First-principles data

Task: estimate the HSE12 result for In3 Ir1 Pd1 Ti3 (space group P-6).
Answer: average DOS within approximately ±0.4 eV of the Fermi level 0.418 states/eV per atom

Q: What does BEEF-vdW give for the Cu2 In1 Lu2 (100) surface (space group P4/mbm) (3.6 Å thick film) (remark: doubtful: it includes the strain energy of another functional's geometry)?
A: The surface energy per unit area is 1.24 J m-2.

Task: estimate the PET-OMAD-S+D3(BJ) (machine-learned potential) result for a neutral S vacancy (next to 4 Zn) in Mg1 S2 Se2 Zn3 (space group Pm) (relative to the pure elements, supercell of 32 atoms).
Answer: E<sub>f</sub> 3.88 eV

Task: estimate the vdW-DF3-opt2 result for Sb substituting for Sn in Ge4 Si5 Sn1 (space group C2) (25% Sb doping).
Answer: calculated E<sub>LUMO</sub> − E<sub>HOMO</sub> 0.000 eV

Q: What does vdW-DF-cx give for Bi substituting for Ge in Ge1 O5 Sn1 Sr1 (space group C2/c) (1 of 4 replaced) (remark: doubtful: it includes the strain energy of another functional's geometry)?
A: The substitutional energy is 3.60 eV.

Task: estimate the vdW-DF-C09 result for As1 Cu3 S4 (space group P-43m).
Answer: average DOS within approximately ±0.4 eV of the Fermi level 0.391 states/eV per atom

Task: estimate the DFT (LDA) result for Ge1 Si5 Sn6 (space group Pm).
Answer: average DOS within approximately ±0.4 eV of the Fermi level 0.067 states/eV per atom

Task: estimate the DFT-PBEsol result for the Nb1 Pd1 Zr2 (110) surface (space group P4/mmm) (7.1 Å thick film).
Answer: average DOS within approximately ±0.2 eV of the Fermi level 1.609 states/eV per atom

Task: estimate the DFT-r2SCAN result for the Au2 In2 Sn1 (10-10) surface (space group P-3m1) (11.9 Å thick film).
Answer: surface energy per unit area 0.79 J m-2

Task: estimate the DFT-PBEsol result for the (100) surface of Ti3Ru4Al (space group I4/mmm) (8.6 Å film).
Answer: surface energy per unit area 2.82 J m-2

Q: What does DFT-r2SCAN give for the Ca1 Mg5 P4 (11-20) surface (space group P-3m1) (6.3 Å thick film)?
A: The surface energy per unit area is 1.04 J m-2.

Q: What does vdW-DF-C09 give for Zn substituting for Pd (site 2 of 5) in Al3 Nb1 Pd12 (space group P4/mmm) (8.33% Zn doping)?
A: The average DOS within approximately ±0.4 eV of the Fermi level is 0.244 states/eV per atom.

Task: estimate the DFT-r2SCAN result for the Ga4 La9 (101) surface (space group I4/m) (9.3 Å thick film).
Answer: surface energy per unit area 0.83 J m-2

Q: What does SevenNet-l3i5+D3(BJ) (machine-learned potential) give for a neutral O vacancy in Ba2CePtO6 (space group Fm-3m) (40-atom cell, from the pure elements)?
A: The E<sub>f</sub> is 2.96 eV.

Task: estimate the rev-vdW-DF2 result for the Ba2 Bi2 Mg1 (110) surface (space group Cmc2<sub>1</sub>) (19.2 Å thick film).
Answer: valence band maximum below the vacuum level 3.09 eV

Q: What does DFT-HSE06 give for Al1 N6 Sc4 Y1 (space group C2/m) (remark: doubtful)?
A: The m<sub>e</sub>* is 0.29 m_0.